Calculated properties

Crystal	Space group	Case	Method	Remark	Result
monoclinic Br4 I2 K2 Te1	C2/m, no. 12	-	r²SCAN	-	mean electron effective mass 0.61 m_e
rhombohedral Sb1 Sc2 Se1	R-3m, no. 166	-	PBEsol	-	lattice constant a 3.942 Å; lattice constant c 19.57 Å; density 5.497 g/cm³; mean distance to the nearest neighbour 2.769 Å
cubic Ca1 F6 Na1 Rb2	Fm-3m, no. 225	at 9 GPa	r²SCAN	doubtful: a missing or small moment may come from starting with too little spin, or none	density of states within about 0.2 eV of the Fermi level 1.804 states/eV per atom
Cu2CdSnS2Se2	C2	-0.75% biaxial strain in the (001) plane	LDA	-	energy relative to the unstrained cell 0.697 meV/atom; mean in-plane stress, positive in tension -0.685 GPa